We ran PET-OMat-S (machine-learned potential) on Co5NiB2 (#5) (remark: doubtful: the cell's symmetry or starting geometry may have kept it from a lower structure) and found that its heat of formation is -0.17 eV per atom.

We ran HSE06 on Al2SiS (I-42d) and found that its heat of formation is -0.43 eV per atom.

We ran vdW-DF-cx on La2Hf3O9 (#197) (remark: doubtful: it includes the strain energy of another functional's geometry) and found that its heat of formation is -3.60 eV per atom.

When ordered Mg0.2Hg0.8Se0.2Te0.8 (#44) is calculated with LDA (remark: doubtful: it includes the strain energy of another functional's geometry), the heat of formation is -0.27 eV per atom.

We ran PBEsol on Mg3N2 (#167) and found that its heat of formation is -0.77 eV per atom. Experiment gives Mg3N2 (Ia-3) a formation enthalpy of -460.8 kJ/mol (298 K).

When Sc4BiTe3 (#65) is calculated with LDA, the heat of formation is -1.12 eV per atom.

We ran r2SCAN on BaZnSn2 (#63) and found that its heat of formation is -0.54 eV per atom.

We ran rVV10 on Bi5SbS4Te5 (#156) and found that its heat of formation is -0.30 eV per atom.

We ran PET-MAD-S 1.6 (machine-learned potential) on Hg3S2Se (Cmc21) and found that its heat of formation is -0.24 eV per atom.

When ordered In0.6Al0.3Ga0.1P0.4As0.6 (#6) is calculated with MACE-MPA-0 (machine-learned potential), the heat of formation is -0.30 eV per atom.

We ran MACE-MPA-0+D3(BJ) (machine-learned potential) on ordered Mg0.25Cd0.75Se (#215) and found that its heat of formation is -0.74 eV per atom.

We ran r2SCAN on Y4BS3 (Cmmm) and found that its heat of formation is -1.92 eV per atom.